Compound & Space group & System & Theory & Remark & Position of filled surface states above the valence band edge [eV] & Mean tensile surface stress (τ11 + τ22)/2 [N/m] \\
\hline
Pr6N3S4Br & Pnma, no. 62 & (101) surface plane, terminated by S (out of PrNS), with Pr, Pr, S, N, Pr2NS2, S, Pr, PrN (out of PrNS) and Pr beneath & DFT-r2SCAN & 4f levels left out & 0.26 & -0.2 \\